First-principles data

Q: What does DFT-PBEsol give for orthorhombic Al4NP3 in Amm2, no. 38?
A: The Hill shear modulus is 49.98 GPa, the E_Hill is 128.1 GPa, the Voigt-Reuss-Hill Poisson ratio ν_VRH is 0.281, the empirical Vickers hardness estimate is 7.547 GPa, the aggregate compressional wave velocity V_P is 8.027 km/s and the transverse elastic wave velocity in the polycrystal is 4.427 km/s.

Q: What does DFT-PBEsol give for tetragonal V4Fe in I4/m, no. 87 (pressurized to 6 GPa)?
A: The computed VBM–CBM gap is 0.0 eV.

Q: What does DFT-HSE06 give for monoclinic ordered LiZnAs0.5P0.5 in Cm, no. 8 (+1.2% [100] uniaxial strain)?
A: The computed minimum vertical band gap is 1.770 eV.

Q: What does PET-OMat-S (machine-learned potential) give for orthorhombic ordered RbNa0.5Li0.5ZnSe2 in C222, no. 21 (remark: without LO-TO splitting)?
A: The maximum zone-center phonon frequency (no LO-TO splitting) is 366 cm^-1.